{"compound": "Fe6MnPdB4", "space_group": "Amm2", "method": "HSE06 hybrid DFT", "N(E) within ~0.4 eV of EF [states/eV per atom]": 0.262, "spin polarization around the Fermi energy [%]": -7.41, "largest local magnetic moment (spin contribution) [μB]": 3.273, "enthalpy of mixing ΔH_mix from the Fmm2 end members Fe3MnB2 and Fe3PdB2 [meV per atom]": -7.687}
{"compound": "ScAu", "space_group": "P4/nmm", "method": "r²SCAN-L", "N(E) within ~0.4 eV of EF [states/eV per atom]": 0.950}
{"compound": "Ru2NiAl3", "space_group": "P4/mmm", "method": "r2SCAN meta-GGA", "N(E) within ~0.4 eV of EF [states/eV per atom]": 0.552}
{"compound": "W2TiMoSe8", "space_group": "Pmm2", "system": "[010]–[100] shear strain: +0.75%", "method": "HSE06 hybrid DFT", "N(E) within ~0.4 eV of EF [states/eV per atom]": 0.205}
{"compound": "SrCdCu4O6", "space_group": "Pmm2", "system": "(001)-plane biaxial strain: +2.4%", "method": "r²SCAN+D3(BJ)", "N(E) within ~0.4 eV of EF [states/eV per atom]": 0.299, "E(ε) − E(0) [meV per atom]": 10.79, "mean in-plane stress σ∥ (positive = tensile) [GPa]": 5.978}
{"compound": "GeSe", "space_group": "Cmc21", "method": "rVV10", "N(E) within ~0.4 eV of EF [states/eV per atom]": 0.161, "highest Gamma-point phonon wavenumber of the calculated cell [cm⁻¹]": 288.2}
{"compound": "AgSO4", "space_group": "P-1", "system": "(010)-plane biaxial strain: +3%", "method": "r2SCAN meta-GGA", "N(E) within ~0.4 eV of EF [states/eV per atom]": 0.311, "E(ε) − E(0) [meV per atom]": 2.647, "mean in-plane stress σ∥ (positive = tensile) [GPa]": 1.002}
{"compound": "YZr2Rh2Pt", "space_group": "I4/mmm", "method": "rev-vdW-DF2", "N(E) within ~0.4 eV of EF [states/eV per atom]": 0.782}
{"compound": "RuIr3", "space_group": "Fmmm", "method": "mBEEF", "N(E) within ~0.4 eV of EF [states/eV per atom]": 0.849}
{"compound": "fluorite-type LuH2", "space_group": "Fm-3m", "method": "r2SCAN meta-GGA", "N(E) within ~0.4 eV of EF [states/eV per atom]": 0.181, "intraband plasma frequency ωp (isotropic average) [eV]": 5.266, "ρ0λ averaged over transport directions [10⁻¹⁶ Ω m²]": 13.92}
{"compound": "rutile FeO2", "method": "HSE06 hybrid DFT", "remark": "not the ground state; doubtful", "N(E) within ~0.4 eV of EF [states/eV per atom]": 0.139}
{"compound": "Mg2Ga2PN", "space_group": "Imma", "method": "AM05", "N(E) within ~0.4 eV of EF [states/eV per atom]": 0.230}
{"compound": "VRuPt2", "space_group": "P4/mmm", "method": "GGA-PBEsol", "N(E) within ~0.4 eV of EF [states/eV per atom]": 0.981, "spin polarization around the Fermi energy [%]": 18.97, "largest local magnetic moment (spin contribution) [μB]": 0.395}
{"compound": "ReTiMo2Te8", "space_group": "Pmm2", "method": "GGA-PBEsol", "N(E) within ~0.4 eV of EF [states/eV per atom]": 0.575, "largest local magnetic moment (spin contribution) [μB]": 0.000}
{"compound": "NbW2B6", "space_group": "R-3m", "method": "HSE06 hybrid DFT", "N(E) within ~0.4 eV of EF [states/eV per atom]": 0.279}
{"compound": "MgLu3O", "space_group": "Pm-3m", "method": "r2SCAN meta-GGA", "N(E) within ~0.4 eV of EF [states/eV per atom]": 0.550, "G_VRH [GPa]": 54.87, "Young's modulus E in the Hill approximation [GPa]": 134.1, "elastic constant C11 [GPa]": 158.1, "elastic constant C12 [GPa]": 44.56, "elastic constant C13 [GPa]": 38.86}